formula	symmetry	system	method	result
SnFe8Se18	P21/c	-	r²SCAN+rVV10	shear modulus 85 GPa; modulus of elasticity in tension 204 GPa
Ta2BaSe4	Pbcm	-	r2SCAN	mass density 7.71 g/cm³; energy above the lowest-energy combination of other phases 46 meV atom⁻¹; cohesive energy E_c 5.29 eV/atom
TiHfN2	P63/mmc	-	r2SCAN	atomic volume 10.6 A^3/atom
Sc3KO5	Cmcm	-	r²SCAN+rVV10	atomic volume 12.5 A^3/atom
Zr12Hg4N11	P-3m1	-	r2SCAN	magnetic moment 0.00 μB per atom
SnGaScBa2O3	P4/nmm	(001) facet	r2SCAN	surface energy γ 0.62 J/m^2
AuLuO2	P63/mmc	-	r2SCAN	bulk modulus 134 GPa
ThPd2La4Te8	Pm	-	r²SCAN+rVV10	formation energy from the elements -1.52 eV/atom